Computed values

Calculations on the (112̄0) Ta₂NbWC₂ surface (P3m1, trigonal) (9.3-Å-thick slab) with vdW-DF3-opt2 yield a work function φ of 4.02 eV.
With DFT (r2SCAN), we obtain for ordered Mg₀.₇₅Cd₀.₂₅Se₀.₂₅Te₀.₇₅ (Amm2, orthorhombic) an average electron effective mass of 0.18 mₑ.